amorphous Al2O3 on β-Ga2O3(-201), O atom (bonded to 3 Al at 1.76 to 1.84 Å; 2.2 Å from the defect's centre; 2.8 Å into the amorphous Al2O3 from the interface) at an O vacancy (charge +2; 4.4 Å into the amorphous Al2O3 from the interface) in a stack by PBEsol ΔSCF on HSE06 geometries (remark: atoms' shifts narrowly missed their lab check; one small model of the interface; the glass has partly ordered; includes this model's interface dipole) -> ΔBE of the O 1s level relative to the mean β-Ga₂O₃ line without the defect 2.48 eV, initial-state part of the O 1s shift (relative to the mean line inside the β-Ga2O3 without the defect) 1.45 eV, final-state (screening) part of the O 1s shift (relative to the mean line inside the β-Ga2O3 without the defect) 1.03 eV
alpha-aluminium oxide [R3̄c], Moᵢ, μ_tot(q = +4) = 2 μB, μ_tot(q = +3) = 3 μB by DFT-r2SCAN (remark: the same atoms are lower as another defect; an unsure charge correction) -> mass-weighted displacement ΔQ between charge states +4 and +3 0.95 amu^½ Å, maximum ionic displacement between the +4 and +3 charge states 0.08 Å
zinc-blende SiGe [F-43m], Hg on Si's site, an ordered alloy, charge 0, spin 1, about C3v symmetry, nucleus: Ge with 3 Si at 2.36 to 2.39 Å and 1 Hg at 2.59 Å, with the most spin, mean of 3 alike by DD-PBE0 on HSE06 geometries (remark: the ground state is unsure) -> Voronoi spin population of the atom 0.197 electrons
Si(100)-(2×1):I with one I per dimer atom, etch step (*Si)2(*SiI)SiI + H2O(g) + H2O(g) → (*Si)2(*SiI)Si(OH) + HI(g) + H2O(g) (H2O replacing I, with a second H2O as the proton's relay), 1.18 nm² surface cell by HSE06-D3(BJ)//r²SCAN+rVV10 with a ωB97M-V cluster correction (remark: not checked against measurements; includes the strain of a crowded layer) -> coadsorption energy E_coads of both reactant molecules (negative = bound) -0.56 eV, reaction energy from separated reactants to separated products 0.10 eV
reaction NiCp(NO)* → Ni(Cp)* + NO* on Ni/Si-terminated NiSi(111) precovered with 5.2 CH3 per nm², surface cell area 1.16 nm² by harmonic transition-state theory on rev-vdW-DF2 (remark: this method missed its lab check on clean surfaces' barriers; the layer rearranges into a higher form than its reference, and a lower one may exist; an adsorbed state may be short-lived; may be too fast, as any rise to the separated fragments isn't counted) -> log10 of the forward rate constant in s⁻¹ at 200 °C 8.5, log10 of the forward rate constant in s⁻¹ at 300 °C 9.2, log10 of the forward rate constant in s⁻¹ at 400 °C 9.7
substitutional Ga on an Al site near the amorphous Al₂O₃/amorphous InGaZn₄O₇ interface, interface 2, depth 0.0 Å into a-InGaZn₄O₇, 4 oxygen neighbors by TASK (remark: one site in one model; shallow levels aren't counted) -> lowest-formation-energy charge state across the whole amorphous InGaZn₄O₇ band gap 0.00 e
Ru(0001)/a-SiO₂/Ru(0001) (+1.1 O/nm²), O atom (bonded to 1 Si at 1.58 Å and 1 La at 2.25 Å with an angle of 110°; bonded to the added La; 3.5 Å into the amorphous SiO2 from the electrode's outer plane) at La on Si's site (2.8 Å into the amorphous SiO2 from the electrode's outer plane) in a stack by r²SCAN ΔSCF (remark: atoms' shifts narrowly missed their lab check; one small model of the interface) -> O 1s core-level shift relative to the same atom in the defect-free structure -1.99 eV
amorphous In-Ga-Zn oxide (In:Ga:Zn = 1:4:1), Ga atom (bonded to 5 O; 3.75 Å from the defect) at an O vacancy (charge 0; the missing O was bonded to 2 Ga and 1 Zn; nearest metals Zn at 1.3 Å, Ga at 1.5 Å, Ga at 2.9 Å, Ga at 3.2 Å and Ga at 3.3 Å) by LAK on r²SCAN geometries (remark: such values missed their lab check; a learned potential made the glass) -> ⁷¹Ga quadrupole coupling constant (C_Q) 11.1 MHz